DFT results

crystal, case, method, remark, lower frequency of the two Cl modes orthogonal to the reaction coordinate in a rigid host [cm-1], higher frequency of the two Cl modes orthogonal to the reaction coordinate in a rigid host [cm-1]
transition state of chlorine in-diffusion at the silicon-terminated TaSi2(10-12) surface, "1.0 Cl atoms/nm², between its most stable site on the surface and that up to 2.15 Å deep", rev-vdW-DF2, the saddle leads to a state with a displaced host atom, 152, 431